[HSE06] wurtzite GaN, Zn-vacancy pair (Zn_Ga–Va_N), charge +1, spin 1/2, about Cs symmetry, nucleus: Ga with 4 N at 1.93 to 1.98 Å, 3.08 Å from the atom with the most spin, mean of 2 alike (remark: this charge is never the stable one; rough, as it's sensitive to the k-mesh; the isotropic part lacks core polarization): isotropic hyperfine parameter a(⁶⁹Ga) = 29.1 MHz, b(⁶⁹Ga) (axial hf term, A∥ = a + 2b) = 1.84 MHz